Simulation summary

W(110) with 10.6 × 10¹⁴ Cl atoms/cm² adsorbed onto its 0.5 ML (2×1) phase of threefold-hollow O, in-plane supercell area: 1.13 nm2; r2SCAN+rVV10 (remark: a rebuilt layer, which a real surface needn't reach; from a provisional projection); average ICOHP of intact back bonds to O and W before modification, for surface W that bonds to 1 added Cl: -2.67 eV; mean ICOHP of the retained back-bonds between surface W bound to 1 newly introduced Cl and its O and W neighbours, following modification: -2.71 eV